Computed values

r2SCAN+rVV10 gives a surface Ir atom (bonded to 9 Ir, and to N of the adsorbate; 1.1 Å below the adsorbate-free surface's top heavy atom) beside reacted Co(CO)3(NO) (split into C2CoNO3 (on Ir) and CO (on Ir and O)) on (2×2) phase of fcc-site O on Ir(111) at 1/4 ML coverage (coverage 0.98 per nm²) (remark: other products may be lower) a shortest bond length Ir-Ir of 2.71 Å, a longest bond length Ir-Ir of 2.80 Å and a bond length Ir-N (to the adsorbate) of 1.95 Å.

DFT-r2SCAN gives a Zn atom (bonded to 4 O; 2.96 Å from the defect) at an O vacancy (charge +2; the missing O was bonded to 2 Ga and 1 Zn; nearest metals Ga at 1.6 Å, Ga at 2.0 Å, Zn at 2.0 Å, Zn at 3.0 Å and Zn at 3.4 Å) in Ga-Zn-O in the amorphous phase (Ga:Zn at. ratio 1:1) (remark: not checked against measurements; a learned potential made the glass; includes a lasting rearrangement of the glass; without the cell's charged background, about 0.2 eV higher per unit of positive charge; with the core hole its sign may differ) an initial-state Zn 1s binding-energy shift (relative to its element's mean in the defect-free film) of -0.28 eV and an initial-state Zn 1s binding-energy shift (relative to the same atom without the defect) of -0.30 eV.